Simulation summary

compound & space group & case & functional & remark & result \\
\hline
quartz-type germanium dioxide & - & Ti_Ge, spin magnetic moments of 1 and 0 μB in charge states +1 and 0, respectively & HISS & the same atoms are lower as another defect; such values missed their lab check & PL FWHM (0 K, electron capture, initial charge +1) 0.65 eV \\
bixbyite indium oxide & - & H_i–Mo_In, In sublattice position coordinated by 6 O atoms, mean separation 2.19 Å, total spin magnetization 1 μB (charge state +3), 2 μB (charge state +2) & HISS & the pair isn't bound at some charges; the host also self-traps holes; such values missed their lab check & emission FWHM at 0 K for hole capture in charge state +2 0.51 eV \\
zinc blende ZnTe & - & Sc_Zn, spin magnetic moments of 0 and 1 μB in charge states +1 and 0, respectively & DD-r2SCAN & such values missed their lab check & PL FWHM (0 K, electron capture, initial charge +1) 0.13 eV; emission FWHM at 0 K for hole capture in charge state 0 0.13 eV \\
rutile tin dioxide & - & Mo_Sn, spin magnetic moments of 0 and 1 μB in charge states +2 and +1, respectively & HSE06 & such values missed their lab check & PL FWHM (0 K, electron capture, initial charge +2) 0.50 eV \\
B4 zinc oxide & - & Bi_Zn, spin magnetic moments of 1 and 0 μB in charge states +2 and +1, respectively & DD-r2SCAN & such values missed their lab check & PL FWHM (0 K, electron capture, initial charge +2) 0.46 eV \\
hexagonal gallium nitride & - & V_Ga–In_Ga, spin magnetic moments of 2 and 3 μB in charge states +1 and 0, respectively & HISS & the same atoms are lower as another defect; may be a broken-symmetry spin state; the spin is unsure; such values missed their lab check & emission FWHM at 0 K for hole capture in charge state 0 0.40 eV \\
ordered Hf0.5Zr0.5O2 & Pc & V_O–Mg_Hf, 2Hf+2Zr-coordinated O site (mean 2.19 Å), net spin polarization 1 μB in the -1 charge state and 0 μB in the -2 charge state, -1 state taken in its metastable configuration & r²SCAN & the host also self-traps holes; such values missed their lab check & emission FWHM at 0 K for hole capture in charge state -2 0.48 eV \\
2H-aluminum nitride & - & H_i–Ti_Al, M_tot = 0 μ_B at q = +2, M_tot = 1 μ_B at q = +1, metastable state at q = +1 & HISS & one charge is never the lowest (negative U); the pair isn't bound at some charges; such values missed their lab check & PL FWHM (0 K, electron capture, initial charge +2) 0.66 eV; emission FWHM at 0 K for hole capture in charge state +1 0.64 eV \\
monoclinic hafnium oxide & - & N_i–Ti_Hf, M_tot = 0 μ_B at q = +1, M_tot = 1 μ_B at q = 0, metastable state at q = 0 & HISS & one charge is never the lowest (negative U); the host also self-traps holes; such values missed their lab check & emission FWHM at 0 K for hole capture in charge state 0 0.56 eV \\
monoclinic zirconia & P21/c & Se_O, O sublattice position coordinated by 3 Zr atoms, mean separation 2.09 Å, total spin magnetization 1 μB (charge state +1), 0 μB (charge state 0) & HISS & it has rearranged away from the named sites; one charge is never the lowest (negative U); the host also self-traps holes; such values missed their lab check & emission FWHM at 0 K for hole capture in charge state 0 0.47 eV \\
magnesium oxide (MgO) & Fm-3m & Co_Mg, spin magnetic moments of 1 and 0 μB in charge states +2 and +1, respectively & r²SCAN & the spin is unsure; a lower electronic state was found; such values missed their lab check & PL FWHM (0 K, electron capture, initial charge +2) 0.63 eV \\
4H-silicon carbide & - & V_Si–Sc_Si, first defect on the hexagonal (h) and second on the cubic (k) Si site, net magnetic moment 3 μB when the charge is -2 and 2 μB when it is -3 & DD-r2SCAN & the same atoms are lower as another defect; the spin is unsure; the pair isn't bound at some charges; such values missed their lab check & emission FWHM at 0 K for hole capture in charge state -3 0.30 eV \\
diamond cubic silicon & Fd-3m & C_i–N_Si, spin magnetic moments of 1 and 0 μB in charge states 0 and -1, respectively & HSE06 & such values missed their lab check & emission FWHM at 0 K for hole capture in charge state -1 0.17 eV \\
diamond-cubic germanium & - & P_Ge–As_Ge, M_tot = 1 μ_B at q = +1, M_tot = 0 μ_B at q = 0, metastable state at q = 0 & HISS & the pair isn't bound at some charges; such values missed their lab check & PL FWHM (0 K, electron capture, initial charge +1) 0.12 eV; emission FWHM at 0 K for hole capture in charge state 0 0.13 eV \\
C-type yttrium oxide & - & V_Y, Y sublattice position coordinated by 6 O atoms, mean separation 2.28 Å, total spin magnetization 2 μB (charge state +1), 1 μB (charge state 0) & DD-r2SCAN & such values missed their lab check & PL FWHM (0 K, electron capture, initial charge +1) 0.57 eV \\
quartz (silica) & P3221 & Na_i–Ge_Si, M_tot = 1 μ_B at q = 0, M_tot = 0 μ_B at q = -1, metastable state at q = 0 & DD-r2SCAN & it has rearranged away from the named sites; one charge is never the lowest (negative U); such values missed their lab check & PL FWHM (0 K, electron capture, initial charge 0) 0.67 eV; emission FWHM at 0 K for hole capture in charge state -1 0.63 eV \\
zinc-blende InP & F-43m & Ta on In's site, net spin 0 μB at charge +2 and 1 μB at charge +1 & HSE06 & such values missed their lab check & PL FWHM (0 K, electron capture, initial charge +2) 0.14 eV; emission FWHM at 0 K for hole capture in charge state +1 0.14 eV \\
A-type lanthanum oxide & - & N_O, spin magnetic moments of 2 and 1 μB in charge states +3 and +2, respectively & HISS & one charge is never the lowest (negative U); the host also self-traps holes; such values missed their lab check & emission FWHM at 0 K for hole capture in charge state +2 0.49 eV \\
C & Fd-3m & interstitial B, net spin 0 μB at charge -1 and 1 μB at charge -2, in a metastable form at charge -1 & HSE06 & the same atoms are lower as another defect; such values missed their lab check & emission FWHM at 0 K for hole capture in charge state -2 0.29 eV \\
hafnium silicate (HfSiO4) & I41/amd & Sb_Hf, spin magnetic moments of 0 and 1 μB in charge states +1 and 0, respectively & DD-r2SCAN & one charge is never the lowest (negative U); such values missed their lab check & PL FWHM (0 K, electron capture, initial charge +1) 0.74 eV; emission FWHM at 0 K for hole capture in charge state 0 0.66 eV \\
alpha-alumina & R-3c & V_O–Ga_Al, M_tot = 0 μ_B at q = +2, M_tot = 1 μ_B at q = +1, metastable state at q = +2 & r²SCAN & one charge is never the lowest (negative U); such values missed their lab check & PL FWHM (0 K, electron capture, initial charge +2) 0.67 eV \\
β-Ga2O3 & C2/m & S on O's site next to a vacancy of Ga, on the Ga site with 4 O neighbours at a mean 1.84 Å and the O site with 4 Ga neighbours at a mean 2.01 Å, net spin 1 μB at charge +2 and 0 μB at charge +1, in a metastable form at charge +2 and +1 & r²SCAN & it has rearranged away from the named sites; one charge is never the lowest (negative U); the same atoms are lower as another defect; such values missed their lab check & PL FWHM (0 K, electron capture, initial charge +2) 0.56 eV \\
CaF2 & Fm-3m & O on F's site, net spin 1 μB at charge +2 and 0 μB at charge +1 & HISS & such values missed their lab check & PL FWHM (0 K, electron capture, initial charge +2) 0.71 eV \\
zinc blende Si0.5Ge0.5 & - & H_i–C_Si, ordered alloy, total magnetic moment 1 μB for q = 0 and 0 μB for q = -1, metastable configuration for q = -1 & DD-r2SCAN & the same atoms are lower as another defect; such values missed their lab check & emission FWHM at 0 K for hole capture in charge state -1 0.14 eV \\
cubic boron nitride & - & H_i, M_tot = 1 μ_B at q = 0, M_tot = 0 μ_B at q = -1, metastable state at q = -1 & HSE06 & such values missed their lab check & emission FWHM at 0 K for hole capture in charge state -1 0.80 eV \\
zinc blende gallium phosphide & F-43m & V_P, spin magnetic moments of 0 and 1 μB in charge states +1 and 0, respectively & DD-r2SCAN & one charge is never the lowest (negative U); such values missed their lab check & PL FWHM (0 K, electron capture, initial charge +1) 0.13 eV; emission FWHM at 0 K for hole capture in charge state 0 0.19 eV \\
beta-silicon nitride & - & V_N–B_Si, N sublattice position coordinated by 3 Si atoms, mean separation 1.73 Å, total spin magnetization 0 μB (charge state +2), 1 μB (charge state +1) & HSE06 & one charge is never the lowest (negative U); such values missed their lab check & PL FWHM (0 K, electron capture, initial charge +2) 0.59 eV \\